Calculated properties

PBEsol predicts that interstitial H at the Σ5 (210)[001] symmetric tilt grain boundary in diamond-cubic Si (charge 0, one solute atom per 0.99 nm²) (remark: not checked against measurements) has a segregation energy from an interstitial site in bulk Si (negative if bound) (most stable site) of -0.29 eV.